Calculations on a H_{i}^{0} center in ScPbIO6 (space group No. 149) (27-site supercell, all Δμ = 0 relative to the elemental phases) with optB88-vdW (remark: doubtful: it includes the strain energy of another functional's geometry) yield a defect formation enthalpy ΔH_f of -1.28 eV.
With PBEsol, we obtain for a V_{O}^{0} center (site 2 of 4) in ordered Sr0.5Ca0.5UO4 (space group No. 10) (24-site supercell, all Δμ = 0 relative to the elemental phases) a defect formation enthalpy ΔH_f of 3.31 eV.
With LDA, we obtain for a Na_{Sn}^{0} center (3-fold site) in ordered K0.5Na0.5SnCl3 (space group No. 146) (30-site supercell, all Δμ = 0 relative to the elemental phases) (remark: doubtful: it includes the strain energy of another functional's geometry) a defect formation enthalpy ΔH_f of -1.07 eV.
With r2SCAN+rVV10, we obtain for a V_{Co}^{0} center in Fe7Co (space group No. 139) (32-atom cell, Co-rich growth conditions) (remark: doubtful: it includes the strain energy of another functional's geometry) a defect formation enthalpy ΔH_f of 2.93 eV.
With PET-MAD-S 1.6+D3(BJ) (machine-learned potential), we obtain for a neutral Na vacancy in Fr2NaAsBr6 (space group Fm-3m) (40-atom cell, from the pure elements) a defect formation enthalpy ΔH_f of 2.31 eV.
Calculations on a V_{Ta}^{0} center (site 5 of 8) in Ta11Mo5 (space group No. 6) (32-atom cell, Ta-rich growth conditions) with HSE06 (remark: doubtful: it includes the strain energy of another functional's geometry) yield a defect formation enthalpy ΔH_f of 3.07 eV.
Calculations on a V_{Te}^{0} center (site 4 of 8) in ordered Cd0.5Zn0.5Te (space group No. 160) (48-site supercell, all Δμ = 0 relative to the elemental phases) with HSE06 (remark: doubtful: it includes the strain energy of another functional's geometry) yield a defect formation enthalpy ΔH_f of 2.46 eV.
Calculations on a neutral S vacancy (next to 2 Hf and 1 Zr) in Hf3ZrS2Se6 (space group Cm) (36-atom cell, from the pure elements) with rVV10 (remark: doubtful: it relaxed to a cell whose proportions differ from the given one's by over 8%) yield a defect formation enthalpy ΔH_f of 3.62 eV.
With PBEsol, we obtain for a neutral Pb-on-Se antisite in Pb7S5Se2 (space group I4/mmm) (28-atom cell, from the pure elements) a defect formation enthalpy ΔH_f of 2.13 eV.
Calculations on a neutral N interstitial in Ta2Nb4CN5 (space group P-6m2) (48-atom cell, from the pure elements) with r2SCAN+rVV10+SOC (remark: doubtful: it includes the strain energy of another functional's geometry) yield a defect formation enthalpy ΔH_f of 2.40 eV.
Calculations on a V_{Zn}^{0} center (site 1 of 3) in La2AgZn4Ge3 (space group No. 115) (30-site supercell, all Δμ = 0 relative to the elemental phases) with HSE06 (remark: doubtful: it includes the strain energy of another functional's geometry) yield a defect formation enthalpy ΔH_f of 0.60 eV.
Calculations on a V_{Pt}^{0} center (site 1 of 3) in Pt5Cu3 (space group No. 166) (32-atom cell, Cu-rich growth conditions) with PET-MAD-S 1.6 (machine-learned potential) yield a defect formation enthalpy ΔH_f of 1.29 eV.
Calculations on a Sn_{S}^{0} center (site 5 of 9) in ordered Sn0.8Ge0.2S0.9Se0.1 (space group No. 1) (40-site supercell, all Δμ = 0 relative to the elemental phases) with HSE06 (remark: doubtful: it includes the strain energy of another functional's geometry) yield a defect formation enthalpy ΔH_f of 2.03 eV.
With PBEsol, we obtain for a neutral La-on-Ca antisite in CaLaPTe (space group R3m) (28-atom cell, from the pure elements) (remark: doubtful) a defect formation enthalpy ΔH_f of -0.50 eV.
With LDA, we obtain for a neutral Se vacancy (next to 1 In and 2 Sb) in a sheet of InSbSe3 (20-atom cell, from the pure elements) (remark: doubtful: it includes the strain energy of another functional's geometry) a defect formation enthalpy ΔH_f of 1.50 eV.
With MACE-MPA-0 (machine-learned potential), we obtain for a v_{Se}^{0} center (site 2 of 3) in Mo3VS5Se3 (space group No. 156) (36-site supercell, all Δμ = 0 relative to the elemental phases) (remark: doubtful: it includes the strain energy of another functional's geometry) a defect formation enthalpy ΔH_f of 1.99 eV.
Calculations on a V_{P}^{0} center (site 3 of 3) in ordered In0.25Al0.75P0.75As0.25 (space group No. 25) (64-site supercell, all Δμ = 0 relative to the elemental phases) with optB88-vdW (remark: doubtful: it includes the strain energy of another functional's geometry) yield a defect formation enthalpy ΔH_f of 4.24 eV.
Calculations on a Pt_{Si}^{0} center (5-fold site) in BaPtSi3 (space group No. 107) (25-site supercell, all Δμ = 0 relative to the elemental phases) with r2SCAN+rVV10 (remark: doubtful: it includes the strain energy of another functional's geometry) yield a defect formation enthalpy ΔH_f of -1.08 eV.
With PBEsol, we obtain for a V_{Si}^{0} center in ordered Sn0.25Ge0.25Si0.5O2 (space group No. 81) (48-site supercell, all Δμ = 0 relative to the elemental phases) a defect formation enthalpy ΔH_f of 14.77 eV.
Calculations on a V_{In}^{0} center (site 3 of 8) in ordered InP0.375As0.25Sb0.375 (space group No. 8) (48-site supercell, all Δμ = 0 relative to the elemental phases) with MACE-MPA-0 (machine-learned potential) yield a defect formation enthalpy ΔH_f of 2.72 eV.
With HSE06, we obtain for a V_{As}^{0} center (site 2 of 3) in Sr2AgCu3As4 (space group No. 115) (30-site supercell, all Δμ = 0 relative to the elemental phases) (remark: doubtful: it includes the strain energy of another functional's geometry) a defect formation enthalpy ΔH_f of 0.43 eV.
With r2SCAN, we obtain for a neutral As interstitial in Sc5TiAs6 (space group C2/m) (36-atom cell, from the pure elements) a defect formation enthalpy ΔH_f of 4.27 eV.
With r2SCAN+D3(BJ), we obtain for a V_{I}^{0} center in AuI (space group No. 12) (32-atom cell, I-rich growth conditions) (remark: doubtful: it relaxed to a cell whose proportions differ from the given one's by over 8%) a defect formation enthalpy ΔH_f of 2.13 eV.
Calculations on a Xe_{i}^{0} center in LaRu (space group No. 194) (32-site supercell, all Δμ = 0 relative to the elemental phases) with HSE06 (remark: doubtful: it includes the strain energy of another functional's geometry) yield a defect formation enthalpy ΔH_f of 6.42 eV.